Computed values

| compound | system | method | remark | result |
|---|---|---|---|---|
| interstitial V in amorphous Ta50C25N25 | relaxation started from the biggest holes in the network, averaged over sites | RPBE on r²SCAN geometries | the same calculation in r2SCAN missed its lab check; a learned potential made the glass; the glass settled further at some sites; single hops understate the barrier to diffusion | activation energy of the lowest-barrier elementary jump 2.25 eV |
| a-GaZnO (Ga:Zn = 2:1) | Zn atom (bonded to 5 O; to 4 O without the defect; 2.62 Å from the defect) (the lower in coupling of 2 such) at interstitial H (charge +1; as a hydroxyl; nearest metals Ga at 2.3 Å, Zn at 2.6 Å, Zn at 2.6 Å, Ga at 3.0 Å and Zn at 3.3 Å) | r²SCAN | such values missed their lab check; a learned potential made the glass | nuclear quadrupole coupling constant C_Q of ⁶⁷Zn 9.4 MHz; asymmetry parameter of the nuclear quadrupole interaction 0.74 |